DFT results

MACE-MPA-0 (machine-learned potential) predicts that tetragonal Ca₄Pt₂FeNiN₂ (I4/mmm) (-1.6% biaxial strain in the (001) plane) has a lowest optical phonon at the zone centre (negative if imaginary) of 41.07 cm⁻¹.
r²SCAN+rVV10 predicts that α-PbO (P4/nmm) (+0.8% uniaxial strain along [100]) has a lowest optical phonon at the zone centre (negative if imaginary) of 85.96 cm⁻¹.